| Compound | Symmetry | Theory | Electronic density of states near the Fermi level (within about 0.4 eV) [states/eV per atom] | Polycrystalline shear modulus in the Voigt-Reuss-Hill approximation [GPa] | Hill-averaged Young's modulus [GPa] | Poisson's ratio (Voigt–Reuss–Hill average) | Polycrystalline longitudinal sound velocity [km/s] | vt (polycrystal) [km/s] |
|---|---|---|---|---|---|---|---|---|
| Co2NbGe2 | I4/mmm | PBEsol | 0.754 | 78.65 | 208.3 | 0.324 | 5.884 | 3.001 |